{"compound": "a single Cu adatom at an A step (with a square microfacet), with Ni in every second site of its edge, of Cu(111)", "method": "transition-state theory on r²SCAN+rVV10", "remark": "this method missed its lab check on barriers; the added element's arrangement is assumed", "k_edge per path for hopping along the step foot (T = 25 °C) [s⁻¹]": 370000, "k_edge per path for hopping along the step foot (T = 100 °C) [s⁻¹]": 9.6e+06, "k_edge per path for hopping along the step foot (T = 250 °C) [s⁻¹]": 4e+08, "k_edge per path for hopping along the step foot (T = 400 °C) [s⁻¹]": 3.1e+09}
{"compound": "single gold adatom at a close-packed step of Mo(110)", "method": "transition-state theory on RPBE with r²SCAN+rVV10's prefactor", "remark": "the same calculation in r2SCAN+rVV10 missed its lab check on barriers", "k_edge per path for hopping along the step foot (T = 25 °C) [s⁻¹]": 5.9e+08, "k_edge per path for hopping along the step foot (T = 100 °C) [s⁻¹]": 2.7e+09, "k_edge per path for hopping along the step foot (T = 250 °C) [s⁻¹]": 1.5e+10, "k_edge per path for hopping along the step foot (T = 400 °C) [s⁻¹]": 4e+10}
{"compound": "single molybdenum adatom at a close-packed step of Ir(100)", "method": "transition-state theory on PBEsol with r²SCAN+rVV10's prefactor", "remark": "the same calculation in r2SCAN+rVV10 missed its lab check on barriers", "k_edge per path for hopping along the step foot (T = 25 °C) [s⁻¹]": 1e-07, "k_edge per path for hopping along the step foot (T = 100 °C) [s⁻¹]": 0.0010, "k_edge per path for hopping along the step foot (T = 250 °C) [s⁻¹]": 35, "k_edge per path for hopping along the step foot (T = 400 °C) [s⁻¹]": 12000}
{"compound": "Ru monomer at an A step (square microfacet) on Ru(0001), with Ag at every third edge site", "method": "transition-state theory on PBEsol", "remark": "the same calculation in r2SCAN+rVV10 missed its lab check on barriers; the adatom is metastable, as it's lower once it enters or rearranges the surface; the added element's arrangement is assumed", "k_edge per path for hopping along the step foot (T = 25 °C) [s⁻¹]": 1.1e-16, "k_edge per path for hopping along the step foot (T = 100 °C) [s⁻¹]": 6.3e-11, "k_edge per path for hopping along the step foot (T = 250 °C) [s⁻¹]": 0.00024, "k_edge per path for hopping along the step foot (T = 400 °C) [s⁻¹]": 1.0}
{"compound": "isolated Ru(ads) at step B (triangular microfacet) of Rh(111)", "method": "transition-state theory on RPBE with PBEsol's prefactor", "remark": "the same calculation in r2SCAN+rVV10 missed its lab check on barriers; the adatom is metastable, as it's lower once it enters or rearranges the surface; functionals disagree on its spin", "k_edge per path for hopping along the step foot (T = 25 °C) [s⁻¹]": 290, "k_edge per path for hopping along the step foot (T = 100 °C) [s⁻¹]": 25000, "k_edge per path for hopping along the step foot (T = 250 °C) [s⁻¹]": 4.2e+06, "k_edge per path for hopping along the step foot (T = 400 °C) [s⁻¹]": 7.2e+07}
{"compound": "a single Ru adatom at a close-packed step of fcc Co(100)", "method": "transition-state theory on RPBE", "remark": "the same calculation in r2SCAN+rVV10 missed its lab check on barriers; the adatom is metastable, as it's lower once it enters or rearranges the surface", "k_edge per path for hopping along the step foot (T = 25 °C) [s⁻¹]": 1.3e+07, "k_edge per path for hopping along the step foot (T = 100 °C) [s⁻¹]": 1.6e+08, "k_edge per path for hopping along the step foot (T = 250 °C) [s⁻¹]": 2.5e+09, "k_edge per path for hopping along the step foot (T = 400 °C) [s⁻¹]": 1.2e+10}